{"formula": "U₃O₈ (triuranium octoxide)", "sg": "Cmmm, no. 65", "case": "initial structure: C222", "xc": "MACE-MPA-0 (machine-learned potential)", "formation energy per atom [eV per atom]": -3.4, "experimental value": "U3O8 (orthorhombic, Amm2): formation enthalpy -3574.8 kJ/mol (298 K)"}
{"formula": "Ga₅Au₂SnSb", "sg": "Imm2, no. 44", "xc": "PBEsol", "formation energy per atom [eV per atom]": -0.1}